Simulation summary

When one P atom on free-standing 1H-MoS2 monolayer doped with one O on an upper-face S site is calculated with r2SCAN+rVV10 (remark: barely checked against measurements; a lower state that displaces an atom of the sheet isn't counted), the binding energy at the most stable site (relative to the free atom, positive if bound) is 0.89 eV and the relative stability vs an adatom on the pristine sheet at the deepest site (negative = more stable) is -0.10 eV. We ran DFT-r2SCAN on the Mo_Ru + H_i defect complex in Ru (P63/mmc) (supercell of 96 sites, pair distance 1.99 Å, 4 shared host neighbours, H with 5 neighbouring Ru) (remark: not checked against measurements) and found that its binding energy (positive for attraction) is 0.046 eV. We ran DFT-r2SCAN on the Al-Al pair (Al on Si's site) in NiSi (Pnma) (MnP type structure, 96-site supercell, 2.72 Å apart, on lattice sites 2.65 Å apart, sharing 2 host neighbours) (remark: not checked against measurements) and found that its binding energy (positive for attraction) is -0.061 eV. When interstitial N paired with F sitting off-centre in the Mo vacancy in Mo (Im-3m) (supercell of 108 sites, d(F–N) = 2.30 Å, no host neighbors in common, CN(F–Mo) = 3, CN(N–Mo) = 5) is calculated with DFT-r2SCAN (remark: not checked against measurements; may include binding to the vacancy beside F; the interaction reaches far, so further shells and periodic images may matter), the binding energy (positive for attraction) is 1.257 eV. When the W_Al + N_i defect complex in Al (Fm-3m) (separated by 4.29 Å, 1 host atom adjacent to both, 4 Al around N, 108-site supercell) is calculated with PBEsol on rescaled r2SCAN geometries (remark: not checked against measurements; the interaction reaches far, so further shells and periodic images may matter; may not be converged with the k-mesh), the binding energy (positive for attraction) is 0.106 eV. When the Al-H pair (Al on Rh's site and interstitial H) in Rh (Fm-3m) (108-site supercell) is calculated with DFT-r2SCAN (remark: not checked against measurements), the binding energy (most stable structure identified, positive for attraction and negative for repulsion) is 0.051 eV. We ran PBEsol on rescaled r2SCAN geometries on the Cu_Ru + C_i defect complex in RuAl (Pm-3m) (CsCl prototype, 108-site supercell, pair distance 4.70 Å, 1 common host neighbour, C coordinated by 2 Al and 4 Ru) (remark: not checked against measurements) and found that its binding energy (positive for attraction) is -0.070 eV. When the N-N pair (interstitial N) in Co (Fm-3m) (108-site supercell, 2.61 Å apart, sharing 2 host neighbours, each N beside 6 Co) is calculated with PBEsol on rescaled r2SCAN geometries (remark: not checked against measurements), the binding energy (positive for attraction) is -0.275 eV. We ran r2SCAN+rVV10 on one Re atom on free-standing monolayer GaS with one S vacancy in the upper face (remark: this method missed its lab check) and found that its binding energy at the most stable site, relative to the free atom (positive = bound) is 6.51 eV, its energy relative to bulk Re at its deepest site is 1.45 eV and its lowest-energy-site energy with respect to an adatom on the pristine monolayer is -6.14 eV. We ran rev-vdW-DF2 on r2SCAN+rVV10 geometries on one Cl atom on free-standing graphene with a divacancy whose 4 rim atoms each carry one H (remark: barely checked against measurements) and found that its binding energy at the most stable site (relative to the free atom, positive if bound) is 1.45 eV, its E(adsorbed) − E(sheet) − ½E(Cl2), deepest site is -0.03 eV and its relative stability vs an adatom on the pristine sheet at the deepest site (negative = more stable) is -0.39 eV. We ran r2SCAN+rVV10 on one Ga atom on free-standing monolayer 1T-SnS2 with one S vacancy in the upper face (remark: this method missed its lab check; a lower state that displaces an atom of the sheet isn't counted) and found that its binding energy at the most stable site, relative to the free atom (positive = bound) is 2.66 eV, its energy relative to bulk Ga at its deepest site is 0.37 eV and its lowest-energy-site energy with respect to an adatom on the pristine monolayer is -0.41 eV. We ran r2SCAN+rVV10 on one Re atom on free-standing monolayer 1H-MoSe2 with two Se vacancies, one in each face and as close as they can be (remark: this method missed its lab check) and found that its binding energy at the most stable site, relative to the free atom (positive = bound) is 5.03 eV, its saddle-point energy for permeation relative to the free atom is -3.68 eV, its energy relative to bulk Re at its deepest site is 2.93 eV, its energy of the penetration transition state referenced to bulk Re is 4.28 eV, its lowest-energy-site energy with respect to an adatom on the pristine monolayer is -3.71 eV and its transition-state energy for passing through the sheet, relative to an adatom on the pristine sheet is -2.36 eV. When one Zr atom on free-standing graphene with a divacancy rebuilt as three pentagons and three heptagons is calculated with r2SCAN+rVV10 (remark: this method missed its lab check; a lower state that displaces an atom of the sheet isn't counted), the binding energy at the most stable site, relative to the free atom (positive = bound) is 4.22 eV, the energy relative to bulk Zr at its deepest site is 1.73 eV and the lowest-energy-site energy with respect to an adatom on the pristine monolayer is -2.36 eV. When Ca adatom on free-standing 1L 1H-MoTe2 with one top-face Te atom exchanged for O is calculated with HSE06+rVV10 on r2SCAN+rVV10 geometries (remark: the same calculation in r2SCAN+rVV10 missed its lab check), the binding energy at the most stable site, relative to the free atom (positive = bound) is 3.19 eV, the saddle-point energy for permeation relative to the free atom is 0.16 eV, the lowest-energy-site energy with respect to an adatom on the pristine monolayer is -1.80 eV and the transition-state energy for passing through the sheet, relative to an adatom on the pristine sheet is 1.55 eV. When off-center C_Ni paired with off-center O_Ni in NiAl (Pm-3m) (CsCl structure, supercell of 108 sites, pair distance 2.73 Å vs 2.86 Å between their ideal sites, no common host neighbours, C with 1 Ni and 4 Al neighbours, O with 4 Al) is calculated with DFT-r2SCAN (remark: not checked against measurements; the lone C has another site of nearly the same energy; may include binding to the vacancies beside the guests), the binding energy (positive for attraction) is 1.370 eV. When one Cs atom on free-standing monolayer 1H-WSe2 with two neighbouring empty Se columns is calculated with rev-vdW-DF2 on r2SCAN+rVV10 geometries (remark: the same calculation in r2SCAN+rVV10 missed its lab check), the binding energy at the most stable site, relative to the free atom (positive = bound) is 2.59 eV, the saddle-point energy for permeation relative to the free atom is 1.00 eV, the lowest-energy-site energy with respect to an adatom on the pristine monolayer is -1.47 eV and the transition-state energy for passing through the sheet, relative to an adatom on the pristine sheet is 2.12 eV. When Ti adatom on free-standing 1L 1H-MoTe2 with one top-face Te atom exchanged for O is calculated with HSE06+rVV10 on r2SCAN+rVV10 geometries (remark: the same calculation in r2SCAN+rVV10 missed its lab check; at its deepest site the atom has taken the place of one Mo, which it pushed off), the binding energy at the most stable site, relative to the free atom (positive = bound) is 5.49 eV and the lowest-energy-site energy with respect to an adatom on the pristine monolayer is -3.66 eV. We ran r2SCAN+rVV10 on single Hf atom on free-standing ML 1H-WSe2 with an in-plane Se divacancy, both vacancies in the top face at adjacent sites (remark: this method missed its lab check) and found that its binding energy at the most stable site, relative to the free atom (positive = bound) is 6.73 eV, its saddle-point energy for permeation relative to the free atom is -2.27 eV, its energy relative to bulk Hf at its deepest site is -0.04 eV, its energy of the penetration transition state referenced to bulk Hf is 4.41 eV, its lowest-energy-site energy with respect to an adatom on the pristine monolayer is -4.95 eV and its transition-state energy for passing through the sheet, relative to an adatom on the pristine sheet is -0.50 eV. When single Nb atom on free-standing ML 1H-WS2 with an in-plane S divacancy, both vacancies in the top face at adjacent sites is calculated with RPBE on r2SCAN+rVV10 geometries (remark: the same calculation in r2SCAN+rVV10 missed its lab check), the binding energy at the most stable site, relative to the free atom (positive = bound) is 5.17 eV, the saddle-point energy for permeation relative to the free atom is -1.15 eV, the lowest-energy-site energy with respect to an adatom on the pristine monolayer is -3.57 eV and the transition-state energy for passing through the sheet, relative to an adatom on the pristine sheet is 0.45 eV. When one B atom on free-standing monolayer h-BN with a four-atom hole (one B and its three neighbours) is calculated with HSE06-D3(BJ) on r2SCAN+rVV10 geometries (remark: barely checked against measurements), the binding energy at the most stable site (relative to the free atom, positive if bound) is 4.07 eV and the relative stability vs an adatom on the pristine sheet at the deepest site (negative = more stable) is -3.47 eV. When the Ta-Ta pair (Ta on Cu's site) in Cu (Fm-3m) (108-site supercell, 3.57 Å apart, on lattice sites 3.57 Å apart, sharing 4 host neighbours) is calculated with RPBE on rescaled r2SCAN geometries (remark: the same calculation in r2SCAN missed its lab check on indium's pairs in Cu and Ag; the interaction reaches far, so further shells and periodic images may matter), the binding energy (positive for attraction) is 0.138 eV. When one Zr atom on free-standing monolayer 1T-TiS2 with one S vacancy in the upper face is calculated with r2SCAN+rVV10 (remark: this method missed its lab check; the atom pulls one of the sheet's from its place; a lower state that displaces an atom of the sheet isn't counted), the binding energy at the most stable site, relative to the free atom (positive = bound) is 6.17 eV, the energy relative to bulk Zr at its deepest site is -0.21 eV and the lowest-energy-site energy with respect to an adatom on the pristine monolayer is 0.21 eV. We ran rev-vdW-DF2 on r2SCAN+rVV10 geometries on Cr adatom on free-standing 1H-phase MoS2 monolayer under 4% biaxial tension with a top-face and a bottom-face S vacancy placed as close as possible (remark: the same calculation in r2SCAN+rVV10 missed its lab check) and found that its binding energy at the most stable site, relative to the free atom (positive = bound) is 3.01 eV, its saddle-point energy for permeation relative to the free atom is -1.56 eV, its lowest-energy-site energy with respect to an adatom on the pristine monolayer is -1.22 eV and its transition-state energy for passing through the sheet, relative to an adatom on the pristine sheet is 0.22 eV. We ran rev-vdW-DF2 on r2SCAN+rVV10 geometries on one Hf atom on free-standing monolayer 1H-MoSe2 with a vacancy of one Mo and all its six Se neighbours (remark: the same calculation in r2SCAN+rVV10 missed its lab check; the empty opening is metastable) and found that its binding energy at the most stable site, relative to the free atom (positive = bound) is 9.02 eV, its saddle-point energy for permeation relative to the free atom is -8.58 eV, its lowest-energy-site energy with respect to an adatom on the pristine monolayer is -6.92 eV and its transition-state energy for passing through the sheet, relative to an adatom on the pristine sheet is -6.47 eV. We ran HSE06-D3(BJ) on r2SCAN+rVV10 geometries on one Se atom on free-standing graphene with a divacancy rebuilt as three pentagons and three heptagons (remark: barely checked against measurements) and found that its binding energy at the most stable site (relative to the free atom, positive if bound) is 1.33 eV. When one N atom on free-standing monolayer h-BN with a divacancy is calculated with rev-vdW-DF2 on r2SCAN+rVV10 geometries (remark: barely checked against measurements), the binding energy at the most stable site (relative to the free atom, positive if bound) is 6.29 eV, the E(adsorbed) − E(sheet) − ½E(N2), deepest site is -1.17 eV and the relative stability vs an adatom on the pristine sheet at the deepest site (negative = more stable) is -5.77 eV. When single Bi adatom on a free-standing pristine 1T-ZrS2 monolayer is calculated with RPBE on r2SCAN+rVV10 geometries (remark: the same calculation in r2SCAN+rVV10 missed its lab check; may not be converged), the binding energy at the most stable site, relative to the free atom (positive = bound) is 0.25 eV. We ran rev-vdW-DF2 on r2SCAN+rVV10 geometries on one S atom on free-standing monolayer 1H-WSe2 with a double Se vacancy spanning both faces at minimum separation (remark: barely checked against measurements) and found that its binding energy at the most stable site (relative to the free atom, positive if bound) is 5.97 eV and its relative stability vs an adatom on the pristine sheet at the deepest site (negative = more stable) is -4.18 eV. When a single boron atom on a suspended single-layer 1H-WS2 membrane with one sulfur atom missing from its upper side is calculated with rev-vdW-DF2 on r2SCAN+rVV10 geometries (remark: barely checked against measurements), the binding energy at the most stable site (relative to the free atom, positive if bound) is 5.05 eV and the relative stability vs an adatom on the pristine sheet at the deepest site (negative = more stable) is -3.02 eV. When a pair of O atoms occupying interstitial sites in W (Im-3m) (108-site supercell, O–O distance 2.19 Å, 2 shared host neighbors, each O coordinated by 4 W) is calculated with RPBE on rescaled r2SCAN geometries (remark: not checked against measurements; the interaction reaches far, so further shells and periodic images may matter), the binding energy (positive for attraction) is 1.029 eV. When interstitial carbon paired with off-centre substitutional fluorine on the iridium site in Ir (Fm-3m) (108-site supercell, C–F distance 1.36 Å, 4 shared host neighbors, C coordinated by 4 Ir and F by 12 Ir) is calculated with RPBE on rescaled r2SCAN geometries (remark: not checked against measurements; may include binding to the vacancy beside F; the interaction reaches far, so further shells and periodic images may matter), the binding energy (positive for attraction) is 1.226 eV. We ran RPBE on r2SCAN+rVV10 geometries on Cs single atom + 2 V_Se2 (adjacent columns) in free-standing 1H-MoSe2 monolayer (remark: the same calculation in r2SCAN+rVV10 missed its lab check) and found that its binding energy at the most stable site, relative to the free atom (positive = bound) is 2.36 eV, its saddle-point energy for permeation relative to the free atom is 1.15 eV, its lowest-energy-site energy with respect to an adatom on the pristine monolayer is -1.35 eV and its transition-state energy for passing through the sheet, relative to an adatom on the pristine sheet is 2.16 eV.